Calculated properties

Crystal & Case & Functional & Remark & Areal density of contacts between zirconium in the film and molybdenum in the electrode [per nm²] & Shortest Zr(film)–Mo(electrode) distance [angstrom] & Mean contact distance between the film's zirconium and the electrode's molybdenum atoms [angstrom] \\
\hline
ferroelectric o-phase (Pca21) ZrO$_{2}$ (111) layer between two grounded N-terminated MoN (0001) contacts & 6 cation planes thick, NiAs-type MoN strained to fit the film, abrupt single-domain model, polarization counted from cubic fluorite, at the interface that the polarization points toward & r2SCAN+rVV10 & not checked against measurements; an electrode reconstructed; the film became distorted at an interface & 15.3 & 3.41 & 3.72 \\